Simulation summary

compound	case	functional	remark	result
diamond (carbon)	point defect Cu(i), neutral charge state, 1 unpaired electron, defect concentration 1 × 10²⁰ cm⁻³, T = 300 K, RTA	PBEsol (partly with r²SCAN force constants) + T-matrix and Boltzmann transport	the same calculation in r2SCAN missed its lab check; leaves out scattering by the defect's spin or reorientation; rough, as its electronic state depends on the k-points; the force constants are rough	frequency below which phonons contribute 50% of κ_L 12 THz; phonon MFP at 50% thermal conductivity accumulation 80 nm
HCOOH* dissociation to HCOO* + H* on CO/Ru(10-15) with 8.9 CO species/nm²	surface cell area 1.35 nm²	harmonic transition-state theory on rev-vdW-DF2	this method missed its lab check on clean surfaces' barriers; the layer rearranges into a higher form than its reference, and a lower one may exist; the search may have missed a lower arrangement of the layer	log10 k_fwd (s⁻¹) at 200 °C 8.6; log10 k_fwd (s⁻¹) at 300 °C 9.3; log10 k_fwd (s⁻¹) at 400 °C 9.8
Al(CH3CH(CH2)CH3) adsorbed on Al/Cu-terminated η2-CuAl(001) (axes b < c < a)	-	rev-vdW-DF2	this method missed its lab check	formation energy referenced to solid Al and gas-phase CH4 and H2 2.09 eV
zinc monoxide	Ag(Zn)-V(O) complex, spin magnetic moments of 1 and 0 μB in charge states 0 and -1, respectively	HISS	one charge is never the lowest (negative U); such values missed their lab check	vertical transition energy for radiative electron capture, initial charge state 0 0.25 eV; vertical optical ionization energy, electron to the conduction band, initial charge state -1 2.16 eV; E_em^vert (h⁺ capture, initial q = -1) 1.30 eV; E_opt (vertical), hole photoionization to the valence band from charge 0 3.21 eV